r²SCAN predicts that cleavage fracture on a (0001) plane decorated with Rh_Ru substitutional defects in ruthenium (No. 194) (Rh in the uncleaved crystal, Rh areal density 3.95 nm⁻², i.e. 1 per 4 primitive 2D cells, uncharged cell, interlayer spacing 2.13 Å at the cut) (remark: estimated from the stress that remains) has an expansion normal to the sheet of -0.01 Å.